First-principles data

Calculations on Sc2Ni2Te (scandium nickel telluride) (P-6m2, hexagonal) with LDA+U+SOC yield a calculated bandgap of 0.00 eV.